Computed values

With r²SCAN, we obtain for the (100) surface of ZrNi2Al5 in I4/mmm (6.0 Å film) a mean nearest-neighbour distance of 2.477 Å, a distance between the top and bottom atomic planes of the slab of 4.146 Å and a minimum interatomic distance of 2.311 Å.